First-principles data

| crystal | symmetry | system | theory | remark | density of electronic states g(E) within roughly 0.4 eV on either side of the Fermi level [states/eV per atom] |
|---|---|---|---|---|---|
| vanadium tantalum carbide VTaC2 | P-6 | (11-20) plane strained biaxially by +1.2% | DFT-PBE | doubtful: the average over energy may be far from the value at the Fermi level itself, and can even change the other way | 0.508 |